formula	system	theory	remark	result
bare NiAl(110) surface	O atom (in CO; bonded to C) of reacted Ni(CO)4 (split into C3NiO3 (on Al and Ni) and CO (on Ni)), θ = 1.08 nm⁻²	PBEsol ΔSCF on r2SCAN+rVV10 geometries	its lab check passed, but had no case like this; other products may be lower	binding energy E_b of the oxygen 1s level with respect to the Fermi energy after calibration to one experimental line 532.43 eV
amorphous-phase InGaZnO₄	Ga atom (bonded to 4 O at 1.82 to 1.88 Å), sample 2, generated by quenching, no defect introduced	r2SCAN with semicore states	such values missed their lab check; a learned potential made the glass	quadrupole interaction constant C_Q of the ⁷¹Ga nucleus 17.6 MHz
CHC* → C2* + H* on Ru(0001) precovered with 11.8 F/nm²	in-plane cell area 1.02 nm²	rev-vdW-DF2	this method missed its lab check on clean surfaces' barriers; the layer rearranges into a higher form than its reference, and a lower one may exist	barrier height from the adsorbed reactant to the transition state 1.88 eV; E_TS − E(separately adsorbed products) 0.35 eV; change in apparent activation energy relative to the clean surface, both measured from the gas phase 2.52 eV
H interstitial near the interface of SiO₂ and Si₀.₇₅Ge₀.₂₅(110) strained to Si	0.6 Å into the Si0.75Ge0.25 from interface 2, bonded to 1 O at charge +1, bonded to 1 Si at charge -1	HSE	one site in one model; shallow levels aren't counted; its depth differs with its charge	equilibrium charge state with E_F = E_VBM of Si₀.₇₅Ge₀.₂₅ 1 e; stable charge state for the Fermi level at the Si₀.₇₅Ge₀.₂₅ conduction band minimum -1 e
sigma-5 (210)[001] symmetric tilt grain boundary in fcc Rh with B impurity	solute swapped for a Rh atom 1.1 Å from the plane of the boundary, one per 0.81 nm² of boundary area	r²SCAN	this method missed its lab check	solute segregation energy, referenced to an interstitial site in bulk Rh (negative values favour segregation) -0.08 eV
CH3CCH adsorbed on Cu(111)	-	rev-vdW-DF2	this method missed its lab check on binding energies	harmonic-oscillator adsorption free energy at 10 Pa, 200 °C -0.12 eV; harmonic-oscillator adsorption free energy at 10 Pa, 300 °C 0.13 eV; harmonic-oscillator adsorption free energy at 10 Pa, 400 °C 0.38 eV
perovskite phase of CaTiO₃	0% biaxial strain in the (001) film plane, Pnma symmetry, pseudocubic axes a ≤ b, one domain, cell shape and volume fixed, 0 K	r2SCAN+rVV10 with PBEsol's Born charges and ε∞	this method missed its lab check; functionals disagree over twofold along one direction; r2SCAN+rVV10 overestimates undoped CaTiO3's permittivity	average total (electronic + ionic) dielectric constant 441; static out-of-plane permittivity 510; static k-value in the a direction 382; static relative permittivity along the b axis 431; static dielectric tensor component ε_cc 510
β-Si₃N₄	N-site As, N site, CN = 3 (Si), d_avg = 1.73 Å, M = 1 μB (q = +1), 0 μB (q = 0), metastable at q = 0	r²SCAN	one charge is never the lowest (negative U)	offset ΔQ of the potential energy curve minima for charge states +1 and 0 1.04 amu^½ Å; peak atomic displacement for the +1/0 charge-state pair 0.14 Å
thermal ALD of Mo on Mo(110) from MoOCl3, then Al(CH3)3	doses: 10 Pa for 2 s then 100 Pa for 10 s, with 5 s purges	a mean-field microkinetic model on r2SCAN+rVV10//rev-vdW-DF2 (worse than guessing on published processes)	this model missed its lab check; saturation is unsure, as dense layers rebuild the surface; no growth of Mo, with solid C favoured; that may be false, as this functional puts deposition too far uphill	net Mo deposition per ALD cycle at 100 °C 0.00 atoms/nm²
reaction 2 Ni(CH2CHCH2)Cp(g) + SiHCl3(g) + 3/5 H2(g) → Ni2Si(s) + 16/5 CpH(g) + 3 HCl(g)	-	ωB97M(2) with measured sublimation enthalpies and rev-vdW-DF2's formation energy of the solid	the same calculation in ωB97M-V missed its lab check	reaction enthalpy at 298 K 2.77 eV
gas-phase dissociative attachment (e + InO(OH) → OH + InO⁻)	-	ωB97M-V//ωB97X-D3(BJ)	not checked against measurements	thermochemical onset at 0 K 0.77 eV
an interstitial O2 molecule in amorphous In-Ga-Zn oxide (In:Ga:Zn = 3:1:1)	mean over sites beside voids	HISS	a learned potential made the glass; not checked against measurements, and a related check on crystals missed	(0/−2) CTL below the CBM 0.62 eV; (0/−1) CTL below the CBM 0.79 eV; (−1/−2) CTL below the CBM 0.46 eV
SiO2 on Si(110)	Si atom (bonded to 1 H at 1.70 Å and 4 Si at 2.33 to 2.54 Å; bonded to the added H; 6.8 Å into the Si from the interface) at interstitial H (charge -1; 8.2 Å into the Si from the interface) in a stack	PBEsol ΔSCF on HSE06 geometries	atoms' shifts narrowly missed their lab check; one small model of the interface; the frozen core made Si's shifts 12% too large in test molecules	Si 2p core-level shift relative to the same atom in the defect-free structure -0.43 eV; Si 2p initial-state shift referenced to the same atom without the defect -0.45 eV; screening part of the defect-induced Si 2p core-level shift (same atom, with vs. without the defect) 0.02 eV
AlAs	Pd at an interstitial site	r2SCAN with HSE06 band edges	a lower state may be missing; a further charge may be stable	upper limit of the stable charge-state range 1 e; lower end of the stable charge-state range 0.00 e
polar orthorhombic ZrO₂ (space group 29) with cation-site La at 6.25% and compensating O vacancies on 1.56% of the O sublattice	(111)-oriented film, ε = +2% (biaxial), one Zr₃₀La₂O₆₃ special quasirandom structure, monodomain, x1 along the long cell axis, x3 along P referenced to fluorite	r²SCAN	not checked against measurements	d33,f along the film normal -1.03 pm/V
the transition state of the gas-phase addition MoO2Br2 + NH3 → MoO(NH2)(OH)Br2	singlet path	ωB97X-D3(BJ)	-	magnitude of ν_imag 1195 cm⁻¹; q_Hirshfeld (first reactant fragment) -0.05 e